Calculated properties

formula & symmetry & case & theory & result \\
\hline
InLuO$_{8}$Sb$_{2}$ & Cm, no. 8 & - & PBEsol & lowest optical phonon at the zone centre (negative if imaginary) 74.79 cm⁻¹; mean electronic relative permittivity 4.070; long-wavelength refractive index (mean over directions) 2.017 \\
AgNaSe & F$\bar{4}$3m, no. 216 & - & PET-OMAD-S+D3(BJ) (machine-learned potential) & lowest optical phonon at the zone centre (negative if imaginary) 102.9 cm⁻¹ \\
Sr4Te3 & R-3m & at 0.5 GPa & r2SCAN & lowest optical phonon at the zone centre (negative if imaginary) 38.96 cm⁻¹ \\
AgNaTe & P6$_{3}$/mmc, no. 194 & - & PBEsol & lowest optical phonon at the zone centre (negative if imaginary) -42.60 cm⁻¹ \\
Mg$_{2}$P$_{2}$Sr & P$\bar{3}$m1, no. 164 & - & PBEsol & lowest optical phonon at the zone centre (negative if imaginary) 130.3 cm⁻¹; mean lattice thermal conductivity at 300 K 6.911 W/(m K); lattice thermal conductivity across the c axis at 300 K 7.362 W/(m K); lattice thermal conductivity along the c axis at 300 K 6.008 W/(m K); mean lattice thermal conductivity at 300 K with a single isotope of each element 6.998 W/(m K) \\
CoGeTa & P6$_{3}$mc, no. 186 & - & SevenNet-l3i5 (machine-learned potential) & lowest optical phonon at the zone centre (negative if imaginary) 90.10 cm⁻¹ \\
Ni2Ge2STe3 & R3m & on the lattice of Pb2Ge2STe3 & MACE-MPA-0 (machine-learned potential) & lowest optical phonon at the zone centre (negative if imaginary) -39.04 cm⁻¹ \\
Ca2GeAl & Cmcm & - & HSE06 & lowest optical phonon at the zone centre (negative if imaginary) 106.2 cm⁻¹ \\